Calculated properties

LaSc5O9 (space group Cm), uniaxially strained by -0.8% along [010]
functional: CAM-B3LYP+SOC
calculated lowest direct band-gap energy E_dir: 8.168 eV

Cs3Rb2CuSb2 (space group R-3m), +3% shear deformation between [0001] and [11-20]
functional: vdW-DF3-opt1
calculated lowest direct band-gap energy E_dir: 1.132 eV

Rb2Li2PtO4 (space group C2/m)
functional: DFT-HSE06
calculated lowest direct band-gap energy E_dir: 3.048 eV

Ag2CdZrS4 (space group I-42m)
functional: B1WC
calculated lowest direct band-gap energy E_dir: 2.521 eV